Simulation summary

At the r²SCAN+rVV10 level, BiCoLa4Sb (space group No. 63) shows a reflection dip wavelength λ_dip of 510 nm and a minimum reflectance of the dip of 38 %.
At the r²SCAN+rVV10 level, SmBi (space group Fm-3m) shows a reflection dip wavelength λ_dip of 610 nm and a minimum reflectance of the dip of 40 %.